DFT results

compound & space group & case & method & remark & Seebeck coefficient S at room temperature and doping concentration 1e+18 cm⁻³ [μV/K] & Seebeck coefficient S at room temperature and doping concentration 1e+19 cm⁻³ [μV/K] & Seebeck coefficient S at room temperature and doping concentration 1e+20 cm⁻³ [μV/K] \\
\hline
SrCaZnSb2 & Cmc21 & holes & r2SCAN+SOC & The undoped crystal's own electrons and holes change the coefficient by 10 μV/K or more up to 10¹⁹ per cm³ at 600 K and up to 10¹⁹ at 900 K, and the second set's often at heavier doping and lower temperature too. Those values, of which some even have their sign reversed, hang on the gap, and on giving electrons and holes the same relaxation time. r2SCAN usually makes a gap too narrow. HSE06 gives these bands a gap of 0.42 eV & 353 & 171 & 66 \\